Simulation summary

1. amorphous Si3N4 with 4.3 NH2 and 4.3 NH per nm², reaction [C2H3O2]* + Mo(C6H6)2 → [C2H3O2]Mo(C6H6)* + C6H6 at a full inhibitor layer of acetic acid (bound by AcOH + NH2* → C2H3O2* + NH3; 4.3 per nm²), 1.16 nm² cell: optB88-vdW//r2SCAN+rVV10 (remark: not checked against measurements; a structure isn't fully relaxed; its edge-sharing tetrahedra may be unusually reactive; one patch of a glass that a learned potential made; the slab has a lower form) reaction energy (from the separated reactants to the adsorbed products) -0.31 eV, reaction energy (from the separated reactants to the separated products) 1.14 eV
2. bare Mo(110), reaction MoOCl4 → MoOCl3* + Cl* at a full inhibitor layer of trimethoxy(propyl)silane (bound by Si(nPr)(OMe)3 → SiC5H13O2* + CH2O* + ½ H2; 2.0 per nm²), less one molecule per cell,, 1.54 nm² cell: optB88-vdW//r2SCAN+rVV10 (remark: not checked against measurements) reaction energy (from the separated reactants to the adsorbed products) -6.89 eV
3. Co(TMEDA)Cl2* conversion to Co(TMEDA)Cl* by reaction with Al(CH3)2Cl* (by-product Al(CH3)2Cl2*) on the Al/Co-terminated CoAl(110) slab, tmeda: tetramethylethylenediamine: RPBE//rev-vdW-DF2 (remark: this method puts whole depositions too far uphill; may include the slab's own magnetism; a bond is so stretched that an adsorbate may be little more than its pieces; a pose with a barely broken bond is lower) reaction energy (each species adsorbed separately) -0.83 eV
4. the reaction CHCHCHC* → CCHCHC* + H* on W(110): rev-vdW-DF2 (remark: not checked against measurements) reaction energy (each species adsorbed separately) -0.36 eV
5. the reaction Ru(C2H5)(Cp)* → Ru(C2H5)* + (Cp)* on Ru(10-11): rev-vdW-DF2 (remark: this method puts whole depositions too far uphill) reaction energy (each species adsorbed separately) -0.72 eV
6. reaction Mo(C6H6)* → Mo(cyclo[CCHCHCHCHCH])* + H* on Si-terminated tetragonal MoSi2(112): rev-vdW-DF2 (remark: this method puts whole depositions too far uphill) reaction energy (each species adsorbed separately) -0.16 eV
7. amorphous Al2O3 with 7.2 OH per nm², reaction Ru(chd)(CO)3 → Ru(chd)(CO)2* + CO (Ru(chd)(CO)3 = tricarbonyl(1,3-cyclohexadiene)ruthenium), 1.11 nm² cell: ωB97M-V//r2SCAN+rVV10 (remark: not checked against measurements; one patch of a glass that a learned potential made; other bonds change too; the slab has a lower form) reaction energy (from the separated reactants to the adsorbed products) -0.23 eV, reaction energy (from the separated reactants to the separated products) 0.04 eV, desorption energy of the gaseous product 0.27 eV
8. bare Cu(111), reaction [C5H4N]* + HfI4 → I* + [C5H4N]HfI3* at a full inhibitor layer of pyridine (bound by pyridine → C5H4N* + ½ H2; 4.7 per nm²), 1.48 nm² cell: rev-vdW-DF2//r2SCAN+rVV10 (remark: not checked against measurements; a surface atom is drawn up, over an unknown barrier) reaction energy (from the separated reactants to the adsorbed products) 0.96 eV
9. Co(0001), with a full layer of H in fcc hollows, reaction SiMe3(NMe2) → SiMe3* + NMe2* (with further changes of bonds; SiMe3(NMe2) = (dimethylamino)trimethylsilane), 0.84 nm² cell: r2SCAN+rVV10 (remark: not checked against measurements; a product has no bond to the surface, and might desorb; other bonds change too) reaction energy (from the separated reactants to the adsorbed products) 1.11 eV
10. elementary step O3* → O2* + O* on Cl-covered Rh(111) with 4.0 preadsorbed Cl atoms per nm², in-plane cell area 1.01 nm²: optB88-vdW//rev-vdW-DF2 (remark: not checked against measurements; an adsorbed state may be short-lived; it may split as it lands) reaction energy (each species adsorbed separately) -2.27 eV
11. (101) surface of α-cristobalite SiO2 with 4.9 Si–H bonds per nm², reaction BuSH → SBu* + H* (by S-H scission, opening one of the surface's Si-O bonds; BuSH = butanethiol), A = 1.63 nm² per cell: rev-vdW-DF2//r2SCAN+rVV10 (remark: not checked against measurements) reaction energy (from the separated reactants to the adsorbed products) 0.95 eV
12. the reaction CH3CNHCH* → CH3CNCH* + H* on Ir(111): r2SCAN+rVV10//rev-vdW-DF2 (remark: not checked against measurements) reaction energy (each species adsorbed separately) 0.63 eV